the study of adsorption in HSE06+D4 (starting from r2SCAN's structures) predicts that V$_3$W (001) (space group Cmmm, no. 65) has an E$_{ads}$ of CO (HSE06+D4) of -3.93 eV.

the study of adsorption in HSE06+D4 (starting from r2SCAN+rVV10's structures) gives Ag$_3$SeF$_2$ (010) (space group Immm, no. 71) an E$_{ads}$ of CO (HSE06+D4) of -0.40 eV.

the study of adsorption in HSE06+D4 (starting from r2SCAN's structures) gives Hf$_3$Ge$_2$ (211) (space group P4/mbm, no. 127) an E$_{ads}$ of CO (HSE06+D4) of -2.68 eV.

the study of adsorption in HSE06+D4 (starting from r2SCAN's structures) gives LaRhPdGe$_2$ (001) (space group I$\bar{4}$m2, no. 119) an E$_{ads}$ of CO (HSE06+D4) of -1.218 eV.